First-principles data

Na2PdH2 in I4/mmm / r²SCAN / magnetic moment 0.00 μB per atom
ZrI2Cl2 in Cmmm / PBE / magnetic moment 0.00 μB per atom
CsAgTe2 in I4/mmm / r2SCAN+rVV10 / magnetic moment 0.00 μB per atom
PaOCl3 in C2/m / r2SCAN+rVV10 / magnetic moment 0.00 μB per atom
Na2CoF6 in P42/mnm / r2SCAN+U / magnetic moment 0.00 μB per atom
K2AgAuCl6 in C2/m / r2SCAN+rVV10 / magnetic moment 0.00 μB per atom
LiBeN in P21/c / r2SCAN+rVV10 / magnetic moment 0.00 μB per atom
Cs5Pr3Te7 in P2/m / PBE (remark: 4f moments left out) / magnetic moment 0.00 μB per atom
MnNi2Pd in P4/mmm / r2SCAN+rVV10 / magnetic moment 1.36 μB per atom
Sc2B3C5 in Amm2 / PBE / magnetic moment 0.00 μB per atom
chalcopyrite AgAlTe2 / PBE / magnetic moment 0.00 μB per atom
Hf6CoIn in P4/mmm / r²SCAN / magnetic moment 0.14 μB per atom
LiAgF5 in P4/n / r²SCAN / magnetic moment 0.00 μB per atom
Cu2Ti3O7 in C2/m / HSE06 / magnetic moment 0.00 μB per atom
LaCu5P3 in Cmcm / r²SCAN / magnetic moment 0.00 μB per atom
Ho3BiN in Pm-3m / r²SCAN (remark: 4f moments left out) / magnetic moment 0.00 μB per atom
La2Pt2In in P4/mbm / r²SCAN / magnetic moment 0.00 μB per atom
AlMoO2(OH)2 in Fdd2 / r²SCAN / magnetic moment 0.00 μB per atom
CsCdAuS2 in Cmme / HSEsol / magnetic moment 0.00 μB per atom
RbYbPt3 in P-3m1 / r²SCAN / magnetic moment 0.10 μB per atom
KTlPb2S3 in C2 / r2SCAN+rVV10 / magnetic moment 0.00 μB per atom
B2CN in P-4m2 / r²SCAN / magnetic moment 0.00 μB per atom
PrInN2 in Pna21 / PBEsol (remark: 4f moments left out) / magnetic moment 0.00 μB per atom
UNi4B2 in P42/mnm / r²SCAN / magnetic moment 0.24 μB per atom